* amorphous In-Ga-Zn-O (In:Ga:Zn = 5:1:6), In atom (bonded to 5 O; 3.78 Å from the defect) at an O vacancy holding one H (charge -1; as H on metal; the missing O was bonded to 4 Zn; nearest metals Zn at 1.8 Å, Zn at 1.9 Å, Zn at 2.1 Å, Zn at 2.1 Å and Ga at 3.5 Å): DFT-r2SCAN (remark: not checked against measurements; a learned potential made the glass; it may ionize in a larger cell; metals trap two of the electrons, and in HSE06 such forms are almost never as stable as charge +1; without the cell's charged background, about 0.2 eV higher per unit of positive charge; with the core hole its sign may differ) initial-state In 1s core-level shift (CLS) from the mean In binding energy in the defect-free film -0.08 eV, defect-induced initial-state shift in the In 1s binding energy of the same atom -0.51 eV
* amorphous In-Ga-Zn-O (In:Ga:Zn = 3:1:2), In atom (bonded to 6 O; 3.82 Å from the defect) at an O vacancy (charge 0; the missing O was bonded to 1 In and 2 Zn; nearest metals Zn at 1.7 Å, Zn at 1.8 Å, In at 1.8 Å, In at 3.2 Å and Ga at 3.5 Å): DFT-r2SCAN (remark: not checked against measurements; a learned potential made the glass; with the core hole its sign may differ) initial-state In 1s core-level shift (CLS) from the mean In binding energy in the defect-free film -0.05 eV, defect-induced initial-state shift in the In 1s binding energy of the same atom -0.12 eV
* amorphous oxide of In and Zn in the atomic ratio 2:1, In atom (bonded to 4 O; to 5 O without the defect; 2.37 Å from the defect) at an O vacancy (charge +2; the missing O was bonded to 4 In; nearest metals In at 2.4 Å, In at 2.5 Å, In at 2.5 Å, In at 2.7 Å and Zn at 3.5 Å): DFT-r2SCAN (remark: not checked against measurements; a learned potential made the glass; without the cell's charged background, about 0.2 eV higher per unit of positive charge; with the core hole its sign may differ) initial-state In 1s core-level shift (CLS) from the mean In binding energy in the defect-free film 0.33 eV, defect-induced initial-state shift in the In 1s binding energy of the same atom 0.40 eV
* amorphous In-Ga-Zn-O (In:Ga:Zn = 3:2:1), In atom (bonded to 6 O; 2.89 Å from the defect) at interstitial H (charge +1; as a hydroxyl; nearest metals Ga at 2.4 Å, Zn at 2.4 Å, Zn at 2.6 Å, In at 2.6 Å and In at 2.7 Å): DFT-r2SCAN (remark: not checked against measurements; a learned potential made the glass; without the cell's charged background, about 0.2 eV higher per unit of positive charge; with the core hole its sign may differ) initial-state In 1s core-level shift (CLS) from the mean In binding energy in the defect-free film 0.26 eV, defect-induced initial-state shift in the In 1s binding energy of the same atom 0.04 eV